Q: What does Vashishta (force field) give for zincblende indium(III) phosphide (-1.5% biaxial strain in the (110) plane)?
A: The energy relative to the unstrained cell is 4.383 meV/atom and the mean in-plane stress, positive in tension is -1.852 GPa.

Task: estimate the DFT (LDA) result for CaSnTe2 in P4/mmm.
Answer: mean electron mass 0.10 m_e

Task: estimate the hybrid DFT (HSE06) result for LaAg in Cmcm (remark: without LO-TO splitting).
Answer: top optical phonon 115 cm-1

Q: What does DFT-PBEsol give for Pd3FeCu2 in P4/mmm?
A: The lowest optical phonon at the zone centre (negative if imaginary) is 109.5 cm⁻¹.

Q: What does DFT-PBEsol give for Co3PtN in Pm-3m (+2% biaxial strain in the (001) plane, other dimensions held)?
A: The density of states within about 0.2 eV of the Fermi level is 1.048 states/eV per atom, the spin polarisation near the Fermi level is -69.87 %, the largest spin moment on one atom is 1.550 μB, the energy relative to the unstrained cell is 15.58 meV/atom and the mean in-plane stress, positive in tension is 11.07 GPa.

Task: estimate the GW (G0W0 from r2SCAN) result for Ti4Ni4In2BiSb in I-4 (-1.5% biaxial strain in the (001) plane, other dimensions held).
Answer: calculated band gap 0.75 eV

Task: estimate the DFT (r2SCAN) result for HfTaGe4 in C2/m.
Answer: energy of formation -0.18 eV/atom

Q: What does DFT-PBEsol give for LiCuInAlTeS3 in P1?
A: The longitudinal speed of sound in a polycrystal is 4.483 km/s, the transverse speed of sound in a polycrystal is 2.305 km/s and the elastic Debye temperature is 274.2 K.

Task: estimate the PET-OMat-S (machine-learned potential) result for La3YO in Pm-3m (at 0.5 GPa) (remark: without LO-TO splitting).
Answer: top optical phonon 255 cm-1

Q: What does DFT-PBEsol give for Ti2NbAu in P4/mmm (on the lattice of Zr2NbAu)?
A: The density of states within about 0.2 eV of the Fermi level is 1.280 states/eV per atom and the mean Fermi velocity is 2.830 10⁵ m/s.

Task: estimate the DFT (r2SCAN) result for HfLuB4 in Pmmm.
Answer: bulk modulus 220 GPa

Task: estimate the r2SCAN+SOC result for Sn7Ge3PbSi in P3m1 (at 4.5 GPa).
Answer: volume 28.8 Å³/atom

Q: What does hybrid DFT (HSE06) give for ThCr2Si2-type SrCo2Si2 in I4/mmm (-0.5% biaxial strain in the (001) plane)?
A: The volume is 16.2 Å³/atom.

Task: estimate the DFT-PBEsol result for Pt4Ag6LiAu in I4/mmm.
Answer: lowest optical phonon at the zone centre (negative if imaginary) 48.87 cm⁻¹

Q: What does MACE-MPA-0 (machine-learned potential) give for HfInSe in P4/nmm?
A: The lowest optical phonon at the zone centre (negative if imaginary) is 47.75 cm⁻¹.

Q: What does PET-OMat-S (machine-learned potential) give for In6PSb5 in Pmm2?
A: The bulk modulus is 39 GPa.

Task: estimate the PBEsol0 result for B3NP2 in Imm2 (+1.5% uniaxial strain along [010]).
Answer: calculated smallest direct gap 2.546 eV

Q: What does DFT-PBEsol give for HfRu2Si2 in I4/mmm?
A: The phonon-limited resistivity at 300 K is 20.9 μΩ cm.

Q: What does DFT (r2SCAN) give for Sc5GaN6 in Pmmm?
A: The energy of formation is -1.83 eV/atom.

Task: estimate the PET-OMat-S (machine-learned potential) result for YTi2Rh3 in P4/mmm.
Answer: energy of formation -0.77 eV/atom

Q: What does CHGNet 0.3.0+D3(BJ) (machine-learned potential) give for BaPtWO6 in P312?
A: The volume is 15.6 Å³/atom.

Task: estimate the TASK result for Na4Br3I in I-42m.
Answer: mean electron mass 0.45 m_e

Task: estimate the DFT-PBEsol result for Mg2PbSnSe4 in P2/m.
Answer: volume 24.0 Å³/atom

Q: What does PET-OMat-S (machine-learned potential) give for Na2SnMg2Te4 in C2/m?
A: The volume is 32.9 Å³/atom.